Relaxed structures from a DFT study of the gas-phase protolysis In(CH3)3 + (CH3)3CNH2 → In((CH3)3CNH)(CH3)2 + CH4

They can include metastable forms and fragments. Learned potentials proposed many of the starting structures.

A free molecule (6 C, 16 H, 1 In and 1 N atoms, singlet), relaxed in ωB97X-D3(BJ):
24
pbc="F F F"
In -0.571 1.433 0.977
C 1.334 2.287 1.442
H 1.85 2.596 0.52
H 1.975 1.552 1.952
H 1.226 3.168 2.091
C -2.503 2.166 1.551
H -3.301 1.519 1.157
H -2.664 3.187 1.17
H -2.597 2.203 2.648
C 1.632 -0.656 -0.438
H 1.789 0.368 -0.811
H 1.807 -0.658 0.65
H 2.387 -1.307 -0.905
C 0.218 -1.142 -0.761
C 0.009 -1.13 -2.285
H 0.147 -0.11 -2.68
H -1.014 -1.455 -2.536
H 0.715 -1.804 -2.799
C 0.04 -2.577 -0.235
H 0.747 -3.276 -0.713
H 0.199 -2.606 0.855
H -0.982 -2.937 -0.438
N -0.75 -0.257 -0.118
H -1.697 -0.564 -0.294

The reactants' complex (7 C, 20 H, 1 In and 1 N atoms, singlet), relaxed in ωB97X-D3(BJ):
29
pbc="F F F"
In 0.669 -0.564 -1.602
C -0.883 -2.045 -1.936
H -1.892 -1.606 -1.882
H -0.776 -2.506 -2.932
H -0.828 -2.864 -1.198
C 2.717 -1.265 -1.417
H 2.782 -2.18 -0.805
H 3.368 -0.5 -0.96
H 3.144 -1.506 -2.405
C 0.355 1.454 -2.331
H 0.446 1.453 -3.43
H -0.644 1.849 -2.09
H 1.109 2.159 -1.944
C -0.67 0.088 2.942
H 0.31 0.132 3.445
H -1.072 -0.932 3.059
H -1.349 0.78 3.463
C -0.542 0.462 1.459
C 0.034 1.871 1.312
H 0.147 2.138 0.252
H -0.63 2.607 1.79
H 1.022 1.944 1.797
C -1.899 0.353 0.761
H -1.819 0.645 -0.296
H -2.635 1.011 1.249
H -2.283 -0.679 0.802
N 0.389 -0.477 0.776
H 0.101 -1.436 0.958
H 1.325 -0.386 1.164
